First-principles data

When a (010) slab of SrCuMnTe3 (P2_1/m, monoclinic) (6.2 Å film) is calculated with DFT-PBEsol, the net magnetization is 0.66 μB/atom.

When ScInN2 (P3m1, trigonal) is calculated with N12, the electron effective mass is 0.22 m_e.